Calculated properties

According to LAK on r²SCAN geometries, an H atom (neighbours Zn at 1.71 Å (which has 4 O), Zn at 1.86 Å (3 O); nearest O at 2.41 and 2.43 Å) with the most spin in its sphere at interstitial H (charge 0; as H on metal; nearest metals Zn at 1.7 Å, Zn at 1.9 Å, Zn at 2.7 Å, In at 2.8 Å and Zn at 2.8 Å) in amorphous InGaZnO_x (In/Ga/Zn molar ratio 1/3/2) (remark: a learned potential made the glass; this form is never the stable one in HSE06) has a net s spin on the atom (in its PAW sphere) of 0.206 electrons.
According to ωB97M-V//r²SCAN+rVV10, the reaction O-H* + SiMe3(NHSiMe3) → O-SiMe3* + SiMe3(NH2) (SiMe3(NHSiMe3) = hexamethyldisilazane) on amorphous SiO₂ with 4.1 OH/nm² (cell footprint 1.45 nm²) (remark: r2SCAN+rVV10 missed its lab check on barriers; one patch of a glass that a learned potential made; the reference surface relaxed to a lower form; the slab has a lower form) has an activation barrier (from the adsorbed state) of 0.48 eV, a transition-state energy (relative to the separated reactants) of -0.60 eV and a largest barrier from a minimum on the path itself of 0.51 eV.
At the r²SCAN+rVV10 level, a surface Zn atom (bonded to 3 O, and to C of the adsorbate; 1.7 Å below the adsorbate-free surface's top heavy atom) beside reacted AlMe3 (split into C2H6Al (on O and Zn) and CH3 (on In)) on bare, unpassivated amorphous InGaZnO₄ (adsorbate coverage of 0.86 per nm²) (remark: one small patch, and a learned potential made the glass; other products may be lower) shows a shortest bond length Zn-O of 1.94 Å, a longest bond length Zn-O of 2.03 Å and a bond length Zn-C (to the adsorbate) of 2.21 Å.
According to HSE06 on r²SCAN geometries, an In atom (neighbours O at 2.06, 2.11, 2.16, 2.16 and 2.32 Å; nearest metal In at 3.08 Å; 2.2 Å from the defect) at an O vacancy (charge +1; the missing O was bonded to 3 In and 1 Zn; nearest metals In at 2.2 Å, In at 2.3 Å, Zn at 2.6 Å, In at 2.6 Å and Ga at 3.3 Å) in amorphous InGaZnO_x (In/Ga/Zn molar ratio 4/1/1) (remark: a learned potential made the glass; it may ionize in a larger cell; this form is never the stable one in HSE06) has a net s spin on the atom (in its PAW sphere) of 0.028 electrons, a net p spin on the atom (in its PAW sphere) of 0.019 electrons and a net d spin on the atom (in its PAW sphere) of 0.006 electrons.
According to r²SCAN ΔSCF on r²SCAN+rVV10 geometries, a Y atom (bonded to 15 C) of gaseous tris(ethylcyclopentadienyl)yttrium (Y(EtCp)3) (molecule in isolation) (remark: its lab check passed, but lacked some of these elements; its calibration, in a metal, may not carry over; less sure for a transition metal in a compound) has a core-level Y 3d5/2 binding energy (from the vacuum level, calibrated to one measured line) of 162.31 eV.
According to PBEsol ΔSCF on r²SCAN+rVV10 geometries, a Cl atom (in Cl3Mo; bonded to Mo, and to Co of the surface; one of 2 alike) of the adsorbed product of the step MoCl4* → MoCl3* + Cl* (earlier: MoCl5 dissociates at its bond to Cl) on pristine Co(0001) (adsorbate coverage of 1.19 per nm²) (remark: its lab check passed, but had no case like this; the product may have lower forms) has a core-level Cl 2p3/2 binding energy (from the Fermi level, calibrated to one measured line) of 198.61 eV.
At the PBE0-D3(BJ) on r²SCAN+rVV10 geometries level, one NH3 molecule in non-crystalline sp² BN (most favorable site in one cell, center to nearest glass atom 2.39 Å before insertion, shortest contact after insertion 1.55 Å for N–B) (remark: not checked against measurements; the glass is a bond-switching model; bonds of the glass change; for the intact gas, which may also react with the glass; counted from a lower form of the glass) shows a solution energy (from the free gas, negative if bound) of -3.34 eV.
According to scalar-relativistic PBE0, an isolated pair of neutral Ca and Y atoms (lowest electronic state found, relative to the separate atoms) (remark: not checked against measurements) has an interaction energy (0.6 Å apart) of 812.8 eV, an interaction energy (0.7 Å apart) of 506.0 eV, an interaction energy (0.8 Å apart) of 322.8 eV, an interaction energy (0.9 Å apart) of 207.1 eV, an interaction energy (1 Å apart) of 136.1 eV and an interaction energy (1.1 Å apart) of 91.65 eV.
At the ωB97M-V/SMD//B3LYP-D4 level, the first transition state in the aqueous oxidation of the Si-H bond of SiH2(SiH3)-H (a cluster model of silicon) by peracetic acid (3 further explicit waters, etchant at 1 mol/L, multistep oxidation; at this point: Si-O forms) shows a Si-H Wiberg bond order (bond to the leaving group) of 0.94, an intrinsic atomic orbital charge on the central Si of 0.47 e, an intrinsic atomic orbital charge on the leaving H of -0.14 e and a Si-O Wiberg bond order (forming bond) of 0.11.
At the r²SCAN+rVV10 on rescaled rev-vdW-DF2 geometries level, the Si_Ir antisite 0.6 Å below the Si-terminated IrSi(011) surface (c > a > b cell setting, Si does not stay on the site when relaxed) (remark: the same calculation in rev-vdW-DF2 missed its lab check on pure metals; metastable, as the impurity lies lower away from the site) shows a substitution energy (Si taken from solid Si, Ir returned to solid Ir) of 0.84 eV.
At the BEEF-vdW on rescaled rev-vdW-DF2 geometries level, Ni-terminated δ-Ni₂Si(100) with Ta substituted for one Si atom 0.6 Å below the surface (c > a > b cell setting) (remark: the same calculation in rev-vdW-DF2 missed its lab check on pure metals; reference state: metastable, as a structure with a displaced host atom lies lower) shows a segregation energy (from the like site 3.5 Å deep, negative if this site is favored) of 0.02 eV.
At the HSE06 on r²SCAN+rVV10 geometries level, zb-GaN:Sc with Sc on 66.7% of cation sites (fully relaxed, single Sc₃₂Ga₁₆N₄₈ SQS) (remark: this method missed its lab check) shows a calculated band gap (counting any defect levels) of 3.73 eV.